Computed values

formula & symmetry & functional & result \\
\hline
K1 O3 Rb5 & No. 10 & r2SCAN+rVV10 & V/N 24.4 A^3/atom \\
As2 Au2 Cs3 Rb1 & No. 6 & r2SCAN+rVV10 & average Cs Bader charge 0.71 e; average Rb Bader charge 0.75 e; average Au Bader charge -0.55 e; average As Bader charge -0.89 e \\